{"compound": "O1-nickel dioxide", "system": "-0.75% uniaxial strain along [1-100]", "method": "PBEsol+DMFT", "calculated band gap [eV]": 0.97}
{"compound": "CoPd2Al3", "space_group": "P4/mmm", "method": "HISS", "remark": "doubtful: it relaxed to a cell whose proportions differ from the given one's by over 8%", "calculated band gap [eV]": 0.00}